DFT results

V_O + H near the Al$_{2}$SiO$_{5}$/GaN(0001) interface, interface 1 between GaN (Ga face, (0001)) and amorphous Al$_{2}$SiO$_{5}$, 0.8 Å into the Al$_{2}$SiO$_{5}$ / r2SCAN (remark: one site in one model; not checked against measurements) / H binding energy, E$_{F}$ at the bottom of the GaN conduction band, reference interstitial H 2.8 Å into amorphous Al$_{2}$SiO$_{5}$, positive when bound: 0.86 eV